Relaxed structures from a DFT study of a Ge vacancy near the interface of SiO2 on Si0.75Ge0.25(110) strained to Si

They can include metastable forms and reference structures, such as a clean host or a free molecule. Learned potentials proposed many of the starting structures, and made any amorphous part.

A periodic cell (Ge23H6O73Si128, charge -3, net moment 1 μB), relaxed in r2SCAN:
230
Lattice="10.8886 0 0 0 11.5491 0 -0.1192 0.8476 31.2664" pbc="T T T"
Si 1.513 4.102 0.574
Si 7.994 6.085 0.646
Si 1.5 0.326 0.657
Si 7.949 2.169 0.662
Si 2.87 6.044 0.708
Si 1.468 7.906 0.69
Si 2.738 9.886 0.744
Si 2.906 2.209 0.804
Si 8.081 9.938 0.837
Si 6.642 0.223 0.875
Si 6.701 4.145 0.866
Si 6.724 8.033 0.871
Si 0.014 0.303 2.539
Si 9.507 2.207 2.484
Si 0.029 4.129 2.479
Si 9.498 6.029 2.483
Ge 0.023 7.952 2.605
Si 4.038 6.051 2.738
Si 4 9.907 2.733
Si 9.542 9.927 2.652
Si 5.359 0.253 2.805
Si 4.054 2.187 2.816
Ge 5.419 4.128 2.843
Ge 5.41 7.997 2.824
Si 8.171 2.2 4.499
Si 1.292 4.162 4.521
Si 8.231 6.046 4.536
Si 1.252 0.266 4.581
Si 6.791 0.298 4.648
Si 2.68 6.05 4.635
Ge 8.188 9.904 4.642
Ge 2.623 2.202 4.681
Si 6.869 4.141 4.697
Si 1.301 7.942 4.657
Si 6.838 7.935 4.709
Ge 2.665 9.891 4.684
Si 10.849 0.241 6.541
Ge 9.477 2.18 6.519
Ge 10.862 4.182 6.516
Si 4.094 6.046 6.544
Si 5.455 0.259 6.594
Ge 4.078 2.231 6.641
Si 5.497 4.157 6.612
Si 9.442 6.088 6.559
Si 5.496 7.943 6.649
Si 10.86 7.952 6.595
Si 4.117 9.875 6.615
Si 9.522 9.874 6.62
Si 6.811 0.245 8.508
Ge 1.351 0.275 8.502
Si 8.104 2.196 8.495
Si 6.847 4.176 8.521
Ge 2.689 6.075 8.492
Si 2.725 9.855 8.52
Si 8.154 9.859 8.543
Si 2.654 2.266 8.565
Si 1.258 4.161 8.552
Si 6.874 7.88 8.584
Si 1.281 8.008 8.568
Ge 8.449 5.986 8.775
Si 9.508 2.263 10.391
Si 10.636 4.35 10.381
Si 4.083 6.082 10.432
Si 10.725 7.748 10.432
Si 9.585 9.819 10.42
Ge 5.39 11.815 10.445
Si 10.815 11.825 10.441
Si 4.01 2.227 10.469
Ge 5.444 4.128 10.467
Si 5.47 7.964 10.485
Si 4.053 9.842 10.472
Ge 8.39 6.013 12.018
Si 8.104 2.218 12.292
Si 1.222 4.164 12.259
Ge 2.638 6.093 12.331
Si 1.251 8.046 12.315
Ge 8.152 9.865 12.346
Si 1.348 11.82 12.333
Si 2.625 2.242 12.364
Si 6.839 4.187 12.411
Si 6.837 7.876 12.408
Si 2.693 9.892 12.405
Si 6.792 11.83 12.384
Ge 9.522 2.235 14.211
Si 9.466 6.074 14.19
Si 4.038 2.194 14.266
Si 5.424 4.081 14.287
Si -0.012 4.192 14.26
Ge 4.094 6.075 14.297
Si -0.044 7.962 14.297
Si 5.455 8.024 14.336
Si 9.48 9.858 14.339
Ge 0.003 11.784 14.319
Si 5.409 11.839 14.291
Si 4.051 9.915 14.352
Si 1.446 4.107 16.116
Ge 8.087 6.066 16.147
Si 2.766 2.172 16.231
Ge 8.199 2.207 16.236
Si 6.735 4.107 16.231
Si 2.725 6.042 16.238
Si 8.071 9.914 16.232
Si 6.751 11.841 16.229
Ge 1.296 7.978 16.31
Si 2.715 9.921 16.341
Si 1.348 11.847 16.308
Si 6.684 8.019 16.359
Si 0.183 4.2 18.032
Si 9.505 5.941 18.018
Si 9.662 2.329 18.142
Si 9.4 9.976 18.141
Si 4.108 2.189 18.179
Si 5.447 4.113 18.197
Si 4.029 5.989 18.177
Si 10.658 7.977 18.209
Si -0.039 11.815 18.229
Si 5.445 11.802 18.183
Si 5.281 7.949 18.331
Si 3.993 9.978 18.348
H 3.203 2.182 19.372
O 8.643 2.747 19.389
O 8.615 5.505 19.36
O 1.028 4.343 19.476
O 6.411 11.737 19.538
O 6.385 4.105 19.578
O 3.123 5.968 19.567
O 8.523 10.111 19.555
O 0.835 11.599 19.627
O 3.12 10.28 19.749
O 6.088 7.68 19.788
Si 7.965 4.125 19.905
Si 1.901 5.344 20.4
Si 7.416 10.865 20.439
Si 0.269 7.93 20.481
Si 1.76 10.651 20.553
O 1.014 6.563 20.991
O 1.063 9.26 20.993
H 9.847 7.957 21.168
Si 6.104 8.201 21.302
O 6.653 9.723 21.312
O 8.245 4.122 21.485
O 8.074 11.895 21.511
O 2.47 4.52 21.673
O 1.958 11.457 21.947
O 4.628 8.234 22
O 6.971 7.223 22.297
O 3.087 2.108 22.596
O 4.937 3.993 22.573
Si 3.338 3.701 22.725
Si 8.714 4.601 22.924
Si 7.688 0.839 22.993
O 6.588 2.016 23.006
O 9.179 6.161 23.005
Si 2.074 0.975 23.144
O 9.96 3.726 23.447
Si 8.098 7.279 23.472
O 0.695 1.685 23.633
Si 6.073 3.425 23.59
Si 4.451 8.345 23.601
O 8.419 8.873 23.653
O 9.014 1.29 23.777
O 7.364 4.378 23.821
O 7.012 11.173 23.79
O 3.21 9.286 23.988
Si 10.202 2.298 24.173
O 4.12 6.872 24.215
O 2.924 4.067 24.264
O 5.821 8.929 24.258
Si 7.232 9.717 24.406
O 2.671 11.783 24.465
H 0.392 9.187 24.818
O 0.791 10.058 24.851
O 5.333 3.283 25.037
O 7.831 6.857 25.04
Si 2.39 10.27 24.978
Si 3.884 3.806 25.552
Si 3.605 6.708 25.747
O 10.122 2.546 25.782
O 2.001 6.972 25.846
O 7.611 9.926 25.965
O 10.29 7.172 26.124
O 9.08 4.895 26.336
O 3.992 5.24 26.308
Si 8.809 6.49 26.284
O 3.256 2.688 26.515
O 2.881 10.035 26.51
H 6.694 12.256 26.487
O 4.368 7.85 26.584
Si 0.806 7.048 26.935
Si 9.468 3.45 26.961
Si 6.791 10.89 26.998
O 5.328 10.271 27.18
Si 4.082 9.279 27.294
O 8.136 2.809 27.631
O 8.127 7.057 27.628
O 1.382 1.321 27.804
O 0.879 5.767 27.885
O 1.02 8.318 27.893
Si 2.661 2.291 27.956
O 10.492 3.596 28.208
O 7.502 10.881 28.444
O 9.881 12.039 28.567
O 2.19 3.65 28.703
O 9.704 9.44 28.72
O 3.761 1.5 28.84
Si 0.804 4.474 28.837
O 7.388 4.966 28.896
O 3.867 8.899 28.851
Si 7.458 3.368 29.004
Si 7.421 6.565 28.998
Si 0.556 12.136 28.985
O 5.932 2.859 29.073
O 5.909 7.152 29.068
Si 0.378 9.194 29.079
O 1.133 10.627 29.121
Si 8.95 10.821 29.118
Si 4.812 2.079 29.934
Si 4.771 7.998 29.869
O 8.313 2.93 30.313
O 8.315 6.998 30.281
O 0.685 1.341 30.407
O 0.567 4.876 30.377
O 0.505 8.523 30.533
O 3.777 6.995 30.655
O 8.866 10.911 30.715
O 5.541 0.922 30.785
O 3.99 3.061 30.914
O 5.539 9.004 30.864
H 3.551 10.754 30.858
H 5.622 5.03 30.998

A periodic cell (Ge23H6O73Si128, charge -2), relaxed in r2SCAN:
230
Lattice="10.8886 0 0 0 11.5491 0 -0.1192 0.8476 31.2664" pbc="T T T"
Si 1.514 4.102 0.568
Si 7.987 6.085 0.644
Si 1.499 0.326 0.652
Si 7.95 2.165 0.658
Si 2.868 6.044 0.704
Si 1.466 7.906 0.686
Si 2.735 9.886 0.74
Si 2.905 2.208 0.799
Si 8.082 9.939 0.831
Si 6.642 0.221 0.872
Si 6.7 4.141 0.861
Si 6.722 8.036 0.867
Si 0.019 0.302 2.542
Si 9.508 2.205 2.485
Si 0.029 4.127 2.475
Si 9.501 6.029 2.478
Ge 0.02 7.957 2.604
Si 4.036 6.052 2.734
Si 3.999 9.908 2.727
Si 9.538 9.931 2.652
Si 5.358 0.253 2.801
Si 4.054 2.186 2.811
Ge 5.414 4.127 2.834
Ge 5.406 7.998 2.82
Si 8.164 2.2 4.495
Si 1.3 4.16 4.511
Si 8.211 6.047 4.512
Si 1.262 0.262 4.584
Si 2.683 6.05 4.634
Si 1.305 7.944 4.65
Ge 8.177 9.914 4.64
Si 6.774 0.307 4.653
Ge 2.627 2.203 4.675
Si 6.858 4.139 4.69
Si 6.831 7.941 4.704
Ge 2.677 9.884 4.686
Si 10.852 0.246 6.537
Ge 9.472 2.18 6.509
Ge -0.019 4.172 6.5
Si 9.469 6.087 6.499
Si 5.425 0.27 6.597
Si 5.491 4.164 6.609
Si 4.081 6.049 6.555
Si 10.862 7.965 6.583
Si 4.122 9.867 6.625
Si 9.517 9.884 6.611
Ge 4.045 2.256 6.659
Si 5.516 7.925 6.662
Si 6.78 0.236 8.5
Ge 1.355 0.29 8.496
Si 8.092 2.165 8.481
Si 6.849 4.149 8.519
Ge 2.663 6.081 8.502
Si 2.723 9.86 8.523
Si 8.154 9.87 8.536
Si 2.611 2.307 8.587
Si 1.171 4.208 8.588
Si 6.914 7.868 8.606
Si 1.262 8.021 8.567
Ge 8.485 5.936 8.693
Si 10.838 0.312 10.439
Si 9.469 2.25 10.389
Si 10.423 4.41 10.387
Si 4.072 6.08 10.43
Si 10.69 7.851 10.431
Si 9.568 9.9 10.418
Ge 5.375 11.819 10.445
Si 3.995 2.24 10.468
Ge 5.445 4.134 10.464
Si 5.482 7.948 10.481
Si 4.056 9.838 10.472
Ge 8.467 5.942 12.106
Si 1.144 4.208 12.235
Si 8.097 2.177 12.304
Si 2.588 2.278 12.342
Ge 2.616 6.1 12.321
Si 1.233 8.055 12.315
Si 1.352 11.833 12.335
Si 6.851 4.151 12.401
Si 6.891 7.855 12.368
Si 2.692 9.893 12.399
Ge 8.158 9.871 12.352
Si 6.766 11.812 12.39
Si 4.02 2.213 14.243
Ge 9.52 2.228 14.221
Si 5.429 4.088 14.281
Si -0.001 4.177 14.285
Ge 4.087 6.074 14.283
Si 9.502 6.066 14.266
Si -0.034 7.972 14.314
Si 5.488 7.997 14.313
Si 4.065 9.896 14.336
Si 9.48 9.861 14.349
Ge 0.01 11.782 14.323
Si 5.385 11.841 14.285
Si 1.464 4.1 16.127
Si 2.782 2.171 16.23
Ge 8.195 2.202 16.241
Si 6.73 4.101 16.231
Si 2.735 6.04 16.237
Ge 8.075 6.061 16.175
Si 8.064 9.918 16.233
Si 6.738 11.843 16.221
Ge 1.307 7.977 16.32
Si 2.737 9.908 16.335
Si 1.37 11.839 16.299
Si 6.683 8.018 16.358
Si 0.19 4.197 18.037
Si 9.515 5.938 18.028
Si 9.668 2.327 18.142
Si 9.404 9.978 18.138
Si 4.114 2.184 18.185
Si 5.449 4.109 18.203
Si 4.034 5.987 18.18
Si 10.662 7.979 18.211
Si -0.025 11.812 18.222
Si 5.452 11.801 18.188
Si 5.285 7.946 18.339
Si 4.003 9.976 18.353
H 3.192 2.178 19.364
O 8.654 2.745 19.388
O 8.627 5.501 19.367
O 1.033 4.337 19.477
O 6.432 11.737 19.527
O 6.398 4.103 19.571
O 3.115 5.971 19.557
O 8.54 10.117 19.554
O 0.843 11.593 19.617
O 3.124 10.279 19.742
O 6.097 7.677 19.787
Si 7.976 4.122 19.913
Si 1.903 5.341 20.404
Si 7.429 10.867 20.442
Si 0.271 7.93 20.487
Si 1.766 10.651 20.554
O 1.011 6.559 20.986
O 1.07 9.258 20.987
H 9.846 7.96 21.164
Si 6.113 8.199 21.305
O 6.659 9.722 21.3
O 8.249 4.119 21.49
O 8.082 11.898 21.512
O 2.481 4.521 21.671
O 1.961 11.46 21.942
O 4.636 8.231 21.997
O 6.983 7.222 22.293
O 3.089 2.108 22.591
O 4.942 3.99 22.573
Si 3.344 3.699 22.728
Si 8.717 4.599 22.932
Si 7.693 0.837 22.999
O 6.599 2.018 23.005
O 9.184 6.159 23.007
Si 2.077 0.976 23.144
O 9.959 3.719 23.45
Si 8.104 7.279 23.476
O 0.698 1.683 23.629
Si 6.077 3.423 23.594
Si 4.456 8.343 23.601
O 8.424 8.873 23.654
O 9.018 1.279 23.789
O 7.364 4.382 23.824
O 7.009 11.168 23.783
O 3.215 9.286 23.983
Si 10.205 2.292 24.177
O 4.122 6.87 24.214
O 2.927 4.064 24.265
O 5.827 8.923 24.256
Si 7.235 9.716 24.406
O 2.676 11.781 24.461
H 0.39 9.189 24.831
O 0.794 10.059 24.846
O 5.334 3.277 25.038
O 7.836 6.857 25.043
Si 2.393 10.268 24.974
Si 3.887 3.804 25.553
Si 3.61 6.706 25.747
O 10.13 2.544 25.786
O 2.006 6.972 25.849
O 7.613 9.931 25.965
O 10.295 7.173 26.127
O 9.085 4.894 26.338
O 3.997 5.238 26.309
Si 8.815 6.489 26.285
O 3.256 2.687 26.518
O 2.881 10.031 26.507
H 6.692 12.261 26.491
O 4.373 7.846 26.586
Si 0.811 7.047 26.937
Si 9.472 3.448 26.961
Si 6.79 10.893 26.997
O 5.328 10.271 27.179
Si 4.084 9.277 27.29
O 8.138 2.809 27.631
O 8.134 7.053 27.632
O 1.383 1.319 27.808
O 0.881 5.766 27.888
O 1.023 8.316 27.898
Si 2.661 2.29 27.957
O 10.491 3.593 28.213
O 7.499 10.88 28.447
O 9.879 12.038 28.568
O 2.19 3.647 28.712
O 9.702 9.437 28.721
O 3.76 1.499 28.845
Si 0.804 4.473 28.836
O 3.869 8.899 28.85
O 7.392 4.965 28.91
Si 7.462 3.366 29.003
Si 7.427 6.564 29
Si 0.553 12.135 28.985
O 5.936 2.857 29.079
O 5.917 7.153 29.078
Si 0.376 9.192 29.079
O 1.131 10.626 29.131
Si 8.948 10.819 29.115
Si 4.812 2.078 29.933
Si 4.772 7.999 29.866
O 8.317 2.926 30.316
O 8.32 6.997 30.288
O 0.678 1.34 30.41
O 0.565 4.876 30.378
O 0.499 8.523 30.537
O 3.779 6.996 30.659
O 8.868 10.908 30.715
O 5.538 0.919 30.79
O 3.996 3.059 30.921
O 5.533 9.007 30.869
H 3.554 10.752 30.86
H 5.617 5.027 30.999

A periodic cell (Ge23H6O73Si128, charge -1, net moment 1 μB), relaxed in r2SCAN:
230
Lattice="10.8886 0 0 0 11.5491 0 -0.1192 0.8476 31.2664" pbc="T T T"
Si 1.501 0.326 0.644
Si 1.511 4.098 0.564
Si 7.944 2.163 0.655
Si 2.867 6.04 0.695
Si 7.978 6.083 0.657
Si 1.466 7.902 0.674
Si 2.732 9.883 0.732
Si 2.906 2.208 0.797
Si 8.079 9.94 0.825
Si 6.636 0.22 0.87
Si 6.694 4.138 0.859
Si 6.718 8.038 0.863
Si 0.013 0.305 2.529
Si 9.502 2.205 2.478
Si 0.023 4.127 2.475
Si 9.493 6.027 2.507
Ge 0.018 7.951 2.592
Si 9.543 9.928 2.642
Si 4.033 6.049 2.729
Si 3.993 9.904 2.722
Si 5.351 0.251 2.8
Si 4.052 2.188 2.811
Ge 5.414 4.128 2.835
Ge 5.404 7.994 2.817
Si 8.163 2.198 4.487
Si 1.283 4.165 4.514
Si 1.251 0.274 4.568
Si 6.785 0.295 4.637
Si 2.674 6.048 4.624
Si 8.217 6.045 4.566
Si 1.297 7.941 4.636
Ge 8.184 9.905 4.624
Ge 2.622 2.211 4.673
Si 6.862 4.137 4.689
Si 6.83 7.941 4.7
Ge 2.653 9.896 4.669
Si 10.844 0.249 6.523
Ge 9.466 2.18 6.503
Ge 10.86 4.17 6.516
Si 4.087 6.046 6.529
Si 5.449 0.265 6.58
Ge 4.079 2.233 6.629
Si 5.496 4.164 6.599
Si 9.463 6.089 6.594
Si 5.466 7.957 6.617
Si 10.849 7.967 6.571
Si 4.099 9.888 6.595
Si 9.512 9.889 6.601
Ge 1.338 0.274 8.482
Si 6.791 0.268 8.499
Si 8.113 2.199 8.485
Si 1.282 4.134 8.526
Si 6.821 4.154 8.536
Ge 2.705 6.05 8.486
Si 1.317 7.99 8.496
Si 2.725 9.873 8.515
Si 8.132 9.889 8.511
Si 2.669 2.243 8.554
Si 6.801 7.951 8.571
Ge 8.291 6.049 8.739
Si 9.493 2.227 10.394
Si 10.756 4.203 10.41
Si 4.079 6.086 10.432
Si -0.012 8.006 10.434
Si 9.504 9.89 10.418
Ge 5.394 11.817 10.445
Si 10.841 11.827 10.44
Si 4.001 2.209 10.468
Ge 5.415 4.118 10.463
Si 5.431 7.99 10.483
Si 4.031 9.864 10.473
Ge 8.292 6.04 12.053
Si 8.117 2.202 12.306
Si 1.272 4.12 12.301
Ge 2.663 6.062 12.343
Si 2.654 2.204 12.38
Si 6.828 4.151 12.382
Si 6.795 7.925 12.399
Si 1.294 8.017 12.387
Si 2.699 9.9 12.412
Ge 8.14 9.885 12.378
Si 1.338 11.81 12.353
Si 6.775 11.836 12.394
Ge 9.518 2.224 14.231
Si 9.502 6.061 14.162
Si 4.059 2.187 14.276
Si 5.444 4.084 14.296
Si 0 4.166 14.267
Ge 4.102 6.066 14.313
Si -0.043 7.965 14.327
Ge 0.005 11.781 14.338
Si 5.412 11.828 14.308
Si 5.452 8.017 14.357
Si 4.047 9.908 14.368
Si 9.482 9.86 14.356
Si 1.453 4.1 16.127
Ge 8.095 6.052 16.11
Si 2.78 2.171 16.236
Si 6.744 4.098 16.243
Si 2.731 6.032 16.25
Si 8.076 9.904 16.244
Si 6.754 11.826 16.24
Ge 8.2 2.194 16.253
Ge 1.301 7.965 16.334
Si 1.36 11.844 16.316
Si 6.697 8.006 16.367
Si 2.715 9.911 16.354
Si 0.191 4.191 18.044
Si 9.518 5.935 17.993
Si 4.114 2.179 18.189
Si 9.667 2.324 18.159
Si 5.448 4.106 18.215
Si 4.034 5.983 18.192
Si 10.661 7.97 18.223
Si 9.409 9.971 18.151
Si -0.028 11.811 18.243
Si 5.449 11.792 18.195
Si 5.294 7.936 18.351
Si 4 9.966 18.364
O 8.573 5.502 19.287
H 3.195 2.176 19.369
O 8.64 2.75 19.386
O 1.037 4.339 19.475
O 6.426 11.73 19.53
O 6.381 4.09 19.59
O 3.11 5.977 19.56
O 8.529 10.106 19.552
O 0.852 11.587 19.624
O 6.097 7.669 19.796
O 3.124 10.266 19.75
Si 7.965 4.132 19.905
Si 1.905 5.337 20.414
Si 7.425 10.861 20.449
Si 0.27 7.921 20.503
Si 1.769 10.644 20.569
O 1.007 6.549 20.997
O 1.067 9.252 20.992
H 9.837 7.952 21.161
Si 6.112 8.193 21.318
O 6.654 9.717 21.303
O 8.287 4.169 21.467
O 8.085 11.893 21.507
O 2.488 4.511 21.668
O 1.966 11.456 21.95
O 4.633 8.225 22.001
O 6.987 7.22 22.302
O 3.101 2.102 22.589
O 4.949 3.992 22.566
Si 3.353 3.694 22.73
Si 8.735 4.617 22.929
Si 7.702 0.842 22.995
O 6.612 2.027 22.99
O 9.197 6.177 23.024
Si 2.086 0.977 23.152
O 9.972 3.728 23.442
Si 8.104 7.286 23.492
O 0.711 1.692 23.632
Si 6.087 3.428 23.586
Si 4.451 8.344 23.606
O 8.42 8.88 23.662
O 9.034 1.286 23.767
O 7.374 4.389 23.805
O 7.017 11.179 23.787
O 3.206 9.283 23.982
Si 10.214 2.3 24.171
O 4.126 6.871 24.219
O 2.938 4.062 24.264
O 5.822 8.936 24.253
Si 7.231 9.726 24.412
O 2.682 11.78 24.467
H 0.381 9.201 24.835
O 0.79 10.068 24.849
O 5.349 3.283 25.032
Si 2.39 10.268 24.978
O 7.831 6.863 25.056
Si 3.9 3.804 25.552
O 10.124 2.546 25.78
Si 3.616 6.704 25.753
O 2.012 6.966 25.856
O 7.602 9.938 25.972
O 10.298 7.17 26.127
O 9.08 4.894 26.338
O 4.007 5.236 26.311
Si 8.817 6.49 26.292
H 6.679 0.718 26.494
O 3.269 2.686 26.516
O 2.879 10.027 26.51
O 4.379 7.847 26.59
Si 0.812 7.048 26.938
Si 9.472 3.449 26.957
Si 6.781 10.901 27.003
O 5.321 10.276 27.196
Si 4.082 9.276 27.293
O 8.14 2.81 27.634
O 8.15 7.052 27.648
O 1.387 1.321 27.804
O 0.88 5.777 27.905
O 1.021 8.324 27.892
Si 2.665 2.293 27.951
O 10.494 3.593 28.207
O 7.496 10.893 28.451
O 9.88 12.045 28.569
O 2.192 3.649 28.709
O 9.698 9.444 28.723
O 3.758 1.502 28.847
Si 0.805 4.472 28.833
O 7.403 4.964 28.932
O 3.864 8.889 28.853
Si 7.467 3.365 29.005
Si 7.439 6.564 29.012
Si 0.556 12.138 28.979
O 5.94 2.86 29.087
O 5.929 7.154 29.09
Si 0.373 9.196 29.073
O 1.129 10.629 29.137
Si 8.947 10.828 29.111
Si 4.812 2.079 29.931
Si 4.774 7.995 29.865
O 8.319 2.917 30.32
O 8.326 6.995 30.309
O 0.682 1.345 30.406
O 0.561 4.863 30.381
O 0.496 8.521 30.531
O 3.786 6.988 30.663
O 8.866 10.914 30.715
O 5.532 0.918 30.792
O 3.999 3.06 30.926
O 5.525 9.007 30.874
H 3.558 10.748 30.858
H 5.604 5.031 31.004

A periodic cell (Ge23H6O73Si128, charge -1, net moment 1 μB), relaxed in r2SCAN:
230
Lattice="10.8886 0 0 0 11.5491 0 -0.1192 0.8476 31.2664" pbc="T T T"
Si 1.522 4.073 0.549
Si 1.51 0.294 0.645
Si 7.959 2.127 0.646
Si 7.991 6.053 0.647
Si 2.877 6.014 0.694
Si 1.474 7.875 0.681
Si 2.744 9.852 0.738
Si 2.913 2.178 0.784
Si 8.093 9.905 0.823
Si 6.649 0.184 0.853
Si 6.711 4.105 0.854
Si 6.731 8.005 0.87
Si 0.033 0.259 2.539
Si 9.517 2.161 2.474
Si 0.038 4.086 2.453
Si 9.512 5.989 2.486
Ge 0.03 7.917 2.603
Si 9.55 9.891 2.647
Si 4.051 6.018 2.725
Si 4.009 9.864 2.725
Si 5.369 0.208 2.787
Si 4.07 2.143 2.793
Ge 5.423 4.089 2.824
Ge 5.422 7.959 2.828
Si 8.169 2.151 4.48
Si 1.325 4.112 4.468
Si 8.221 5.998 4.526
Si 1.279 0.215 4.579
Si 6.783 0.25 4.639
Si 2.697 6.01 4.621
Si 1.313 7.898 4.649
Ge 8.194 9.867 4.633
Ge 2.646 2.154 4.655
Si 6.868 4.092 4.678
Si 6.849 7.898 4.712
Ge 2.693 9.831 4.689
Ge 0.011 4.111 6.444
Si 10.862 0.204 6.526
Ge 9.479 2.135 6.489
Si 4.103 6.01 6.539
Si 9.502 6.022 6.511
Si 5.438 0.204 6.584
Ge 4.077 2.19 6.626
Si 5.499 4.117 6.588
Si 10.862 7.922 6.583
Si 4.128 9.803 6.64
Si 9.525 9.845 6.609
Si 5.553 7.867 6.681
Ge 1.354 0.248 8.487
Si 8.096 2.107 8.456
Si 1.273 4.124 8.475
Si 6.825 4.069 8.517
Ge 2.699 6.041 8.487
Si 2.712 9.814 8.54
Si 8.161 9.828 8.535
Si 6.775 11.736 8.498
Si 2.668 2.228 8.553
Si 1.262 7.949 8.563
Ge 8.477 5.81 8.694
Si 6.944 7.819 8.655
Si 10.557 4.328 10.201
Si 10.846 0.3 10.437
Si 9.464 2.237 10.359
Si 4.079 6.083 10.431
Si 9.516 9.908 10.448
Ge 5.378 11.816 10.448
Si 3.999 2.233 10.466
Ge 5.442 4.132 10.469
Si 10.768 7.928 10.515
Si 5.479 7.956 10.505
Si 4.051 9.838 10.477
Ge 8.396 6.156 12.109
Si 1.125 4.247 12.191
Si 2.571 2.303 12.323
Si 8.107 2.254 12.292
Ge 2.632 6.105 12.327
Si 1.34 11.855 12.343
Si 6.761 0.338 12.393
Si 6.877 4.245 12.377
Si 6.804 7.955 12.449
Si 1.271 8.066 12.403
Si 2.697 9.928 12.411
Ge 8.124 9.934 12.39
Si 4.007 2.275 14.231
Ge 9.511 2.268 14.215
Si -0.035 4.231 14.242
Si 5.443 4.139 14.265
Ge 4.078 6.106 14.305
Si 9.466 6.126 14.255
Ge 0.001 11.825 14.332
Si 5.37 11.9 14.286
Si -0.05 8.011 14.36
Si 5.426 8.065 14.367
Si 9.472 9.908 14.365
Si 4.032 9.961 14.371
Si 1.429 4.15 16.099
Si 2.765 2.23 16.218
Ge 8.189 2.243 16.238
Si 6.721 4.139 16.23
Si 2.712 6.076 16.248
Ge 8.058 6.103 16.178
Si 8.046 9.961 16.239
Si 6.723 11.889 16.224
Si 1.351 11.897 16.313
Ge 1.297 8.02 16.353
Si 6.668 8.06 16.379
Si 2.707 9.967 16.359
Si 0.172 4.236 18.027
Si 9.496 5.977 18.034
Si 9.655 2.363 18.15
Si 9.388 10.015 18.145
Si 4.094 2.226 18.179
Si 5.434 4.146 18.203
Si 4.021 6.023 18.186
Si 10.642 8.014 18.228
Si 5.436 11.841 18.193
Si -0.041 11.85 18.239
Si 5.273 7.982 18.354
Si 3.991 10.013 18.365
H 3.162 2.221 19.349
O 8.63 2.783 19.38
O 1.04 4.371 19.447
O 8.607 5.537 19.366
O 6.418 11.775 19.524
O 6.38 4.139 19.567
O 3.112 6.005 19.565
O 8.517 10.147 19.551
O 0.832 11.616 19.624
O 3.115 10.311 19.75
O 6.082 7.702 19.794
Si 7.957 4.157 19.918
Si 1.899 5.361 20.404
Si 7.409 10.898 20.446
Si 0.26 7.951 20.505
Si 1.756 10.675 20.566
O 0.998 6.572 20.983
O 1.065 9.277 20.99
H 9.836 7.98 21.181
Si 6.102 8.224 21.316
O 6.639 9.751 21.296
O 8.235 4.149 21.489
O 8.07 11.923 21.51
O 2.475 4.526 21.66
O 4.626 8.253 22.005
O 1.956 11.477 21.95
O 6.98 7.249 22.295
O 3.094 2.12 22.592
O 4.938 4.01 22.57
Si 3.34 3.713 22.726
Si 8.71 4.619 22.936
Si 7.689 0.857 23.002
O 6.594 2.037 23.005
O 9.177 6.178 23.008
Si 2.081 0.992 23.154
O 9.955 3.736 23.442
Si 8.1 7.298 23.482
O 0.703 1.704 23.628
Si 6.071 3.44 23.595
Si 4.451 8.359 23.611
O 8.42 8.892 23.66
O 9.023 1.296 23.777
O 7.358 4.398 23.828
O 7.011 11.188 23.789
O 3.208 9.294 23.998
Si 10.207 2.308 24.169
O 4.13 6.88 24.217
O 2.919 4.079 24.26
O 5.824 8.944 24.261
Si 7.232 9.736 24.414
O 2.677 11.792 24.469
H 0.376 9.217 24.878
O 0.789 10.082 24.857
O 5.325 3.288 25.036
O 7.836 6.871 25.048
Si 2.389 10.281 24.988
Si 3.877 3.811 25.55
Si 3.61 6.711 25.746
O 10.136 2.552 25.778
O 2.006 6.977 25.837
O 7.609 9.944 25.973
O 10.297 7.174 26.134
O 9.082 4.896 26.337
O 3.989 5.242 26.311
Si 8.816 6.492 26.286
H 6.689 0.719 26.526
O 3.244 2.689 26.509
O 2.878 10.037 26.521
O 4.369 7.85 26.592
Si 0.818 7.037 26.93
Si 9.475 3.45 26.953
Si 6.786 10.894 27.015
O 5.325 10.273 27.198
Si 4.081 9.278 27.299
O 8.144 2.802 27.622
O 8.139 7.045 27.641
O 1.387 1.299 27.808
Si 2.663 2.275 27.947
O 0.9 5.745 27.869
O 1.038 8.293 27.908
O 10.491 3.586 28.209
O 7.5 10.861 28.464
O 9.883 12.017 28.57
O 2.192 3.622 28.72
O 9.709 9.414 28.717
O 3.769 1.482 28.827
Si 0.812 4.459 28.822
O 7.403 4.948 28.925
O 3.874 8.888 28.86
Si 7.473 3.349 28.997
Si 7.437 6.548 29.004
Si 0.558 12.113 28.982
O 5.949 2.837 29.08
O 5.928 7.138 29.089
Si 0.382 9.171 29.08
O 1.136 10.604 29.14
Si 8.956 10.795 29.113
Si 4.821 2.05 29.918
Si 4.776 7.98 29.866
O 8.328 2.897 30.309
O 8.331 6.975 30.299
O 0.682 1.313 30.413
O 0.572 4.867 30.367
O 0.497 8.501 30.542
O 3.785 6.968 30.653
O 8.889 10.873 30.719
O 5.542 0.887 30.777
O 4.006 3.026 30.915
O 5.528 8.977 30.889
H 3.572 10.717 30.865
H 5.62 4.995 30.998
